Calculated properties

Q: What does PBE give for SnGeSi2O8 (Pm) (at 2.5 GPa)?
A: The electron effective mass is 0.32 m0.

Q: What does PET-OMat-S (machine-learned potential) give for IrPt3Si4 (Pm)?
A: The polycrystalline shear modulus in the Voigt-Reuss-Hill approximation is 78.72 GPa and the E_VRH is 207.2 GPa.

Q: What does WC give for trigonal AlAs2Ga5P4 (P3m1, #156) ([11-20] axis strained by +1.6%, remaining dimensions unchanged)?
A: The directional harmonic mean hole mass ⟨1/mh*⟩⁻¹ is 0.152 m0.

Q: What does PBE+D3(BJ) give for MoSeTe (P-6m2) (remark: doubtful)?
A: The electron effective mass is 0.48 m0.

Q: What does PBEsol give for rhombohedral As4CZr5 (R-3m, #166) (6 GPa)?
A: The lattice parameter a is 3.607 Å, the lattice parameter c is 46.68 Å, the theoretical density is 7.272 g cm⁻³, the average distance from each atom to its closest neighbor is 2.566 Å and the average nearest-neighbor distance at the 6-coordinate As site is 2.658 Å.

Task: estimate the PBE+D3(BJ) result for SnGeSe4 (P-3m1).
Answer: V/N 23.5 Å³ per atom

Q: What does r2SCAN give for C15 Co2Hf (FM state)?
A: The density of electronic states g(E) within roughly 0.2 eV on either side of the Fermi level is 0.475 states/eV per atom, the spin polarization near the Fermi level is 0.62 % and the maximum local spin moment is 1.278 μ_B.

Task: estimate the PBEsol result for W5Co (Cmmm) (at 7.5 GPa).
Answer: V/N 14.6 Å³ per atom